Calculated properties

Compound	Symmetry	Functional	Result
Ir2MgSc8	C2/m	r2SCAN	Ir-site Vzz -31.2 ×10²¹ V/m²; electric field gradient asymmetry η at the iridium nucleus 0.07
GdZrAu2Ga2	P-6m2	r2SCAN	Au-site Vzz 33.0 ×10²¹ V/m²; electric field gradient asymmetry η at the gold nucleus 0.00; size of the Au NMR quadrupolar coupling CQ 437 MHz; max. NQR freq. (Au) 218 MHz